Calculated properties

compound; space group; method; result
CaMg5Bi4; #164; Boltzmann equation in r2SCAN+rVV10; "coherence fraction κ_C/(κ_P + κ_C) at 300 K in vdW-corrected r2SCAN 9.00 %; ratio of κ_L in the most conductive direction to that in the least conductive at 300 K (Boltzmann transport, r²SCAN) 1.13; minimum principal component of κ_ph(300 K) from the BTE at the r²SCAN level 1.42 W/(m·K); mode-averaged phonon linewidth normalized by frequency at 300 K in r2SCAN with van der Waals corrections 4.6 %; isotropic average of the lattice thermal conductivity tensor at 300 K (Boltzmann transport, r2SCAN meta-GGA) 1.48 W/(m·K)"
Ca3YTe4; #65; r2SCAN+rVV10; net magnetic moment μ 0.0 Bohr magnetons per atom
ScInSe3; #70; HSE06; "computed E_g^dir 1.58 eV; bandgap calculated with spin–orbit coupling (SOC) 1.54 eV; ρ 5.18 g cm⁻³; formation energy ΔE_cp relative to the most competing phases 71 meV/atom"
ErFe2B2C; I4/mmm; r2SCAN; "shear modulus 88 GPa; Young modulus 220 GPa"